MS-B86bl run on YGaAl₂ in No. 123 finished: formation enthalpy = -0.5 eV per atom
r2SCAN+SOC run on In₄N₂PSb in No. 8 (remark: doubtful: it includes the strain energy of another functional's geometry) finished: formation enthalpy = 0.1 eV per atom
DFT-r2SCAN run on Ag₃Au₃H₄F₂ in No. 8 finished: formation enthalpy = -0.3 eV per atom
DFT-r2SCAN run on WZrSi2 in P21/m finished: formation enthalpy = -0.4 eV per atom
DFT-r2SCAN run on ZnSn in No. 221 finished: formation enthalpy = 0.3 eV per atom
vdW-DF-cx run on MgNbCu4 in F-43m finished: formation enthalpy = 0.1 eV per atom
LAK run on SnSi3Ge4 in Pm (remark: doubtful: it includes the strain energy of another functional's geometry) finished: formation enthalpy = 0.1 eV per atom
DFT-PBEsol run on Ca₂Cu₄SeO₃ in No. 8 finished: formation enthalpy = -1.1 eV per atom
PBEsol+D3(BJ) run on Cs₂SICl₃Br₂ in No. 42 (remark: doubtful: it includes the strain energy of another functional's geometry) finished: formation enthalpy = -1.2 eV per atom
vdW-DF-cx run on AgZnScSe₃ in No. 8 (remark: doubtful: it includes the strain energy of another functional's geometry) finished: formation enthalpy = -0.8 eV per atom
DFT-HSE06 run on ZrCdIn2 in P4/mmm finished: formation enthalpy = -0.3 eV per atom
r2SCAN+D3(BJ) run on Pt₃S₄TeSe in No. 8 finished: formation enthalpy = -0.5 eV per atom
MACE-MPA-0 (machine-learned potential) run on Zr₃PdZn₂ in No. 123 finished: formation enthalpy = -0.4 eV per atom
optB88-vdW run on Sr₃Ag₂Cu₂P₄ in No. 164 (remark: doubtful: it includes the strain energy of another functional's geometry) finished: formation enthalpy = -0.6 eV per atom
DFT-r2SCAN run on SrVO2 in R-3m (remark: not the ground state) finished: formation enthalpy = -2.5 eV per atom
optB88-vdW run on TaNb₂Hg₆In₃ in No. 65 (remark: doubtful: it includes the strain energy of another functional's geometry) finished: formation enthalpy = 0.3 eV per atom